{"formula": "diffusion of O in bulk bcc Mo", "xc": "RPBE", "remark": "the same calculation in r2SCAN missed its lab check", "energy of O in the substitutional position above its ground-state configuration there [eV]": 0.25}
{"formula": "bilayer of H-WSTe (S-W-Te from the bottom) with its upper layer shifted 5/12 of the cell's long diagonal from AbA AbA stacking", "case": "sites lettered from the bottom, anions in capitals, AbA BcB is at 1/3", "xc": "r²SCAN+rVV10", "remark": "not checked against measurements; rough, as the gap is nearly or fully closed", "total energy minus that of the AbA BcB stacking sequence [meV per unit cell]": 11.13, "interlayer separation measured between the facing planes of atoms [angstrom]": 3.377, "out-of-plane potential difference (top minus bottom, in vacuum) [mV]": 2700.5}
{"formula": "gaseous ReF6", "case": "name: rhenium hexafluoride", "xc": "G0W0@ωB97X-D3(BJ)//ωB97X-D3(BJ)", "remark": "not checked against measurements", "binding energy of occupied level 7, counted from the highest, with levels of like energy grouped [eV]": 18.7, "binding energy of occupied level 8, counted from the highest, with levels of like energy grouped [eV]": 18.7, "binding energy of occupied level 9, counted from the highest, with levels of like energy grouped [eV]": 19.1, "binding energy of occupied level 10, counted from the highest, with levels of like energy grouped [eV]": 19.8, "binding energy of occupied level 11, counted from the highest, with levels of like energy grouped [eV]": 20.1, "binding energy of occupied level 12, counted from the highest, with levels of like energy grouped [eV]": 37.4}
{"formula": "polar Pca2_1 ZrO2(001) slab between the (110) faces of two tungsten electrodes shorted together", "case": "8 cation planes thick, bcc W strained to fit the film, abrupt single-domain model, polarization counted from cubic fluorite, with 1/2 O added and 1/2 H added for each outermost cation at its top interface, at the bottom electrode", "xc": "RPBE on r²SCAN+rVV10 geometries", "remark": "the same calculation in r2SCAN+rVV10 missed its lab check; includes any change in the interface's bonding", "switching-induced shift of the electron injection barrier (P away from minus toward the electrode) [eV]": -0.33}
{"formula": "molybdenum carbide MoC", "sg": "P-6m2", "case": "zirconium diffusing by the vacancy mechanism, on Mo's site, paired with a vacancy of Mo", "xc": "RPBE on r²SCAN geometries", "remark": "the same calculation in r2SCAN missed its lab check", "E_a for diffusion at constant c_v [eV]": 2.46}
{"formula": "F diffusion in bulk Ru", "xc": "RPBE", "remark": "the same calculation in r2SCAN missed its lab check", "interstitial F migration barrier [eV]": 0.44}
{"formula": "gallium arsenide GaAs", "case": "gallium vacancy neighboring selenium substituting for arsenic, charge -1, spin 1/2, about Cs symmetry, nucleus: As with 4 Ga at 2.45 to 2.47 Å, 4.15 Å from the atom with the most spin, mean of 2 alike", "xc": "hybrid DFT (HSE06)", "remark": "probably depends on the cell's size; rough, as it's sensitive to the k-mesh", "⁷⁵As nuclear quadrupole coupling constant [MHz]": -5.82, "EFG asymmetry parameter η": 0.85}
{"formula": "non-crystalline Ru35W65", "case": "melt-quenched", "xc": "DFT (PBEsol)", "remark": "one sample is partly crystalline; a learned potential made the glass", "DOS(E_F) [states/(eV atom)]": 0.80}
{"formula": "amorphous Mo36Si24C40", "case": "melt-quenched", "xc": "DFT (PBEsol)", "remark": "some light atoms bonded to each other; a learned potential made the glass", "typical Si–Si nearest-neighbor distance [angstrom]": 2.53, "typical distance from Si to its nearest Mo neighbor [angstrom]": 2.50, "typical distance from Si to its nearest C neighbor [angstrom]": 1.92, "typical Mo–Mo nearest-neighbor distance [angstrom]": 2.78, "typical distance from Mo to its nearest C neighbor [angstrom]": 2.08, "typical C–C nearest-neighbor distance [angstrom]": 1.81}
{"formula": "hafnium nitride HfN", "sg": "Fm-3m", "case": "unsupported nanowire of diameter 0.43 nm with its axis along [111], made, 10 atoms per repeat, as Hf5N5, 300 K, current along the wire", "xc": "RPBE on rescaled r²SCAN geometries", "remark": "not checked against measurements; gapped, so only thermal carriers conduct and the value is very unsure", "ballistic conductance G_b [G₀]": 0.0018, "ballistic Landauer conductance per cross-sectional area G/A [×10¹⁵ S/m²]": 0.0009, "specific ballistic conductance (G/A) divided by its bulk value": 0.0008, "CRTA conductivity divided by the bulk value at identical τ": 0.0001}
{"formula": "InAs (F-43m) with F on 3.12% of the As sites (5.6×10²⁰ cm⁻³)", "case": "periodic array of neutral dopants, at the undoped r2SCAN+rVV10 lattice, site symmetry mm2, no spin-orbit coupling", "xc": "LAK on r²SCAN geometries", "remark": "not checked against measurements", "VBM shift upon doping, with host-core alignment [eV]": -0.067, "spectral weight retained by the valence band edge [%]": 87, "F share of the VB edge [%]": 0.3, "ΔE_CBM (doped minus undoped, host cores aligned) [eV]": 0.246, "Bloch spectral weight of the CB edge [%]": 77, "fraction of the conduction band edge state on fluorine [%]": 0.3}
{"formula": "RuH2(PF3)4* → RuH(PF3)4* + H* on the Al-terminated RuAl(100) surface with 4.3 C2H5/nm² preadsorbed", "case": "1.61 nm² cell", "xc": "harmonic transition-state theory on rev-vdW-DF2", "remark": "this method missed its lab check on clean surfaces' barriers; an adsorbed state may be short-lived; only a state on top of the layer, and a chemisorbed one may have been missed; the program warned about an electronic state; may be too fast, as any rise to the separated fragments isn't counted", "log10 of the forward rate constant in s⁻¹ at 200 °C": 0.0, "log10 of the forward rate constant in s⁻¹ at 300 °C": 2.2, "log10 of the forward rate constant in s⁻¹ at 400 °C": 3.8}
{"formula": "Ga-Zn-O in the amorphous phase (Ga:Zn at. ratio 5:1)", "case": "O atom (bonded to 3 Ga; 2.50 Å from the defect) at an O vacancy (charge +2; the missing O was bonded to 3 Ga; nearest metals Ga at 1.8 Å, Ga at 2.0 Å, Ga at 2.4 Å, Ga at 3.2 Å and Ga at 3.2 Å)", "xc": "DFT (r2SCAN)", "remark": "such values missed their lab check; a learned potential made the glass", "¹⁷O quadrupolar coupling constant C_Q [MHz]": 6.53, "EFG asymmetry parameter η": 0.40}
{"formula": "In-Ga-O in the amorphous phase (In:Ga at. ratio 1:2)", "case": "Ga atom (bonded to 4 O; 2.91 Å from the defect) at an O vacancy holding one H (charge -1; as H on metal; the missing O was bonded to 3 Ga; nearest metals Ga at 1.9 Å, Ga at 2.2 Å, Ga at 2.5 Å, Ga at 2.5 Å and Ga at 2.9 Å)", "xc": "LAK on r²SCAN geometries", "remark": "such values missed their lab check; a learned potential made the glass; metals trap two of the electrons, and in HSE06 such forms are almost never as stable as charge +1; includes a lasting rearrangement of the glass", "⁷¹Ga quadrupolar coupling constant C_Q [MHz]": -19.7}
{"formula": "a-InGaZnO4 (cooling rate 270 K/ps)", "case": "Ga atom (with a share of the trapped electrons; neighbours O at 1.86, 1.86 and 1.87 Å; nearest metal Zn at 2.53 Å; 1.71 Å from the defect) at an O vacancy with one H 2.1 Å away (charge -1; as H on metal; the missing O was bonded to 1 Ga and 3 Zn; the metals nearest to the vacant site are Ga at 1.7 Å, Zn at 1.8 Å, Zn at 2.0 Å, Zn at 2.6 Å and Zn at 2.7 Å)", "xc": "DFT (r2SCAN)", "remark": "such values missed their lab check; a learned potential made the glass; it may ionize in a larger cell; metals trap two of the electrons, and in HSE06 such forms are almost never as stable as charge +1; includes a lasting rearrangement of the glass; the sign means little, as η is near 1", "⁷¹Ga quadrupolar coupling constant C_Q [MHz]": 6.4, "EFG asymmetry parameter η": 0.98}
{"formula": "polar Pca2_1 HfO2(111) slab between the (0001) faces of two ruthenium electrodes shorted together", "case": "6 cation planes thick, hcp Ru strained to fit the film, abrupt single-domain model, polarization counted from cubic fluorite, with 1/2 F added for each outermost cation at its top interface, polarized toward the top interface", "xc": "r²SCAN+rVV10", "remark": "not checked against measurements", "out-of-plane electric field E_film (negative if opposed to the polarization P) [MV/cm]": 0.5}
{"formula": "cubic Y2O3", "case": "diffusion of yttrium-site beryllium via yttrium vacancies, path: the lowest for long-range travel, charge -4", "xc": "DFT (r2SCAN)", "remark": "the pair may not be bound; a rival form or path lies close; not checked against measurements", "migration barrier at a hydrostatic volumetric strain of -1.5% [eV]": 2.428, "migration barrier at a hydrostatic volumetric strain of +1.5% [eV]": 2.358, "E_m at -2% biaxial (001) in-plane strain, most favourable orientation [eV]": 2.268, "E_m at +2% biaxial (001) in-plane strain, most favourable orientation [eV]": 2.301, "migration energy at -1% strain under uniaxial stress along [110], most favorable orientation [eV]": 2.447, "migration energy at +1% strain under uniaxial stress along [110], most favorable orientation [eV]": 2.419}
{"formula": "interstitial O near the interface of amorphous HfO2 on amorphous InGa3Zn2O8", "case": "2.5 Å into the amorphous HfO2 from interface 1, bonded to 2 Hf + 1 O at charge +2, bonded to 3 Hf + 1 Zn at charge -2", "xc": "hybrid DFT (HSE06)", "remark": "one site in one model; shallow levels aren't counted; includes a wider rearrangement of the stack; the defect moves or rebonds away from this site; its depth differs with its charge", "stable charge state at the VBM of amorphous InGa3Zn2O8 [e]": 2, "stable charge state with the Fermi level at the conduction band minimum of a-InGa3Zn2O8 [e]": -2}
{"formula": "CuAu-type In0.5Ga0.5As", "case": "gallium vacancy neighboring sulfur substituting for arsenic, In and Ga in alternate (001) planes (the real alloy is mostly random), charge -2, atom: Ga with 1 S at 2.35 Å and 3 As at 2.46 to 2.48 Å, 2.4 Å from the defect", "xc": "r²SCAN ΔSCF", "remark": "such values missed their lab check, which had only other elements; one k-point can split like atoms by about 0.3 eV", "Ga 2p core-electron binding energy shift (ΔCEBE) relative to the pristine lattice [eV]": -0.17, "initial-state contribution to the Ga 2p core-level shift relative to the perfect crystal [eV]": -0.24, "final-state contribution to the Ga 2p core-level shift relative to the perfect crystal [eV]": 0.07}
{"formula": "tantalum boride TaB2", "sg": "P6/mmm", "case": "oxygen interstitial defect, most stable site, O next to 2 B, O taken from H2O with release of H2", "xc": "RPBE on rescaled r²SCAN geometries", "remark": "not checked against measurements; the real crystal is probably full of vacancies, unlike this ideal one", "solution energy E_sol excluding zero-point energy [eV]": 4.25, "impurity solution energy after r2SCAN zero-point correction [eV]": 4.09}
{"formula": "cubic BN", "case": "zinc substituting for boron, charge +1, spin 1, about C3v symmetry, nucleus: N with 3 B at 1.52 to 1.54 Å and 1 Zn at 1.83 Å, with the most spin, mean of 3 alike", "xc": "r²SCAN on HSE06 geometries", "remark": "in a test radical the isotropic part was over 25% off the all-electron value", "isotropic part of the nitrogen-14 hyperfine tensor [MHz]": 7.31, "dipolar hyperfine coupling T of ¹⁴N (A∥ = A_iso + 2T) [MHz]": 6.17}
{"formula": "rhombohedral perovskite AlLaO3", "case": "lithium interstitial defect, in the lowest form on its migration path", "xc": "DFT (PBEsol)", "remark": "rough, as the host's stress is far from linear; depends on the cell's size; not checked against measurements", "relaxation volume for q = +1, E_F at the VBM [Å3]": 7.4, "relaxation volume in charge state +1 with the Fermi level at the conduction band minimum [Å3]": 6.2}
{"formula": "MgF2(110) facet", "case": "ligand transfer F* + GeCl4 → Cl* + GeFCl3, which hands Cl to a top Mg atom (originally bonded to 5 F), 1.58 nm² cell", "xc": "ωB97M-V//r²SCAN+rVV10", "remark": "not checked against measurements", "reactant adsorption energy before reaction (negative means binding) [eV]": -0.75}
{"formula": "amorphous mixed oxide of indium, gallium and zinc in the atomic proportions 3:1:2", "case": "Zn atom (neighbours O at 2.00, 2.06, 2.08, 2.15 and 2.15 Å; nearest metal Zn at 3.04 Å; 2.56 Å from the defect) at interstitial H (charge +1; as a hydroxyl; nearest metals In at 2.4 Å, In at 2.4 Å, Ga at 2.4 Å, Zn at 2.6 Å and Zn at 3.2 Å)", "xc": "HSE06 ΔSCF on r²SCAN geometries", "remark": "not checked against measurements; a learned potential made the glass; without the cell's charged background, about 0.2 eV higher per unit of positive charge", "Zn 2p core-level binding energy shift relative to the Zn average in the defect-free film [eV]": 0.20}
{"formula": "beta-Si3N4", "case": "titanium substituting for silicon neighboring carbon substituting for silicon, charge -1, spin 1/2, about Cs symmetry, nucleus: Ti with 5 N at 1.93 to 2.42 Å, part of the defect and with the most spin", "xc": "r²SCAN on HSE06 geometries", "remark": "transition-metal guests' couplings missed their lab check; much of the isotropic part may be the PAW potential's error; the orbital term is left out, and may be large; in a test radical the isotropic part was over 25% off the all-electron value", "isotropic hyperfine parameter a for ⁴⁷Ti [MHz]": 21.0}
{"formula": "Cu(100) with no preadsorbed species", "case": "band of the Cu-O stretch of O bonded to Cu and Mo (one mode per cell) at the reacting site after the step MoO2Cl2 → MoO2Cl* + Cl*, 1.0 nm² cell", "xc": "rev-vdW-DF2", "remark": "the product may have lower forms", "mean internuclear distance r of the bonds taking part in the stretch [angstrom]": 2.041}
{"formula": "SiHI2 adsorbed on a silicon-terminated C54 TiSi2(111) surface already carrying 1.7 C6H6 per square nanometer", "case": "1.82 nm² cell", "xc": "rev-vdW-DF2", "shortest adsorbate-to-substrate Si–Ti bond distance [angstrom]": 2.57, "shortest adsorbate-surface Si-Si bond length [angstrom]": 2.77, "max. I-Si bond length (adsorbate) [angstrom]": 2.64, "silicon–hydrogen bond length in the adsorbate [angstrom]": 1.51}
{"formula": "amorphous mixed oxide of indium, gallium and zinc in the atomic proportions 10:1:1", "case": "metal with a share of the trapped electrons at interstitial H (charge -1; with two electrons trapped on metals)", "xc": "r²SCAN ΔSCF", "remark": "not checked against measurements; a learned potential made the glass; most sites may ionize in a larger cell; some sites aren't minima in HSE06; most sites include a lasting rearrangement of the glass; most sites are probably less stable than at charge +1", "In 3d XPS BE shift variability between sites where the probed atom is In (1 SD, n = 43) [eV]": 0.20}
{"formula": "conversion of gaseous Nb((CH3)3CN)(N(CH3)2)3 and CH3OH into gaseous Nb((CH3)3CNH)(N(CH3)2)3(CH3O) via addition", "xc": "transition-state theory with Eckart tunneling on ωB97M-V//ωB97X-D3(BJ)", "remark": "not checked against measurements; may be far slower at low pressure", "log10 k at 100 °C (high-pressure limit, k in cm³ molecule⁻¹ s⁻¹)": -17.3, "log10 k at 200 °C (high-pressure limit, k in cm³ molecule⁻¹ s⁻¹)": -16.8, "log10 k at 300 °C (high-pressure limit, k in cm³ molecule⁻¹ s⁻¹)": -16.4, "log10 k at 400 °C (high-pressure limit, k in cm³ molecule⁻¹ s⁻¹)": -16.1}
{"formula": "an O vacancy near the interface of amorphous Al2O3 on monolayer WSe2", "case": "4.1 Å into the amorphous Al2O3 from interface 1, at a site bonded to 4 Al", "xc": "HISS", "remark": "one site in one model; includes a wider rearrangement of the stack; not converged with the cell's size; an unsure charge correction; a lower structure may be missing; the same calculation in HSE06 missed its lab check", "effective electron correlation energy, U_eff, of the defect in charge state +1 [eV]": -0.91}
{"formula": "Ga7AlAs8", "sg": "F-43m", "case": "Mo on Ga's site, an ordered alloy, on the 4a site with 4 As neighbours at a mean 2.46 Å", "xc": "DD-RSH-CAM", "zero-phonon line (ZPL) for hole capture at q = 0 [eV]": 0.97, "relaxation energy for hole capture in charge state 0 [eV]": 0.19, "mean energy of the phonons coupled to hole capture by a centre of charge 0 [meV]": 22, "lower limit of the Huang-Rhys parameter for hole capture at q = 0": 8.3, "classical hole capture barrier from the configuration coordinate diagram (initial charge 0) [eV]": 0.83, "PL band maximum ħω_max for radiative capture of a VBM hole in charge state 0 [eV]": 0.78}
{"formula": "In2O3:Ti (Ia-3, [Ti] = 4.8×10²⁰ cm⁻³, 1.56% of In sites)", "case": "periodic array of neutral dopants, site beside 6 O, at the undoped r2SCAN lattice, site symmetry 2, no spin-orbit coupling", "xc": "DFT (r2SCAN)", "remark": "the same calculation in HSE06 missed its lab check; another form is close in energy, and other methods may prefer it", "calculated bandgap shift of the undoped host with the same number of added electrons and a uniform compensating background [eV]": -0.009, "optical gap widening in a charged cell of the undoped host with as many extra electrons and a uniform positive background [eV]": 0.846, "electron optical effective mass (undoped host, same electron concentration, jellium background) [m_e]": 0.329, "unscreened plasma frequency of the undoped host with the same number of electrons in a jellium background [eV]": 1.41}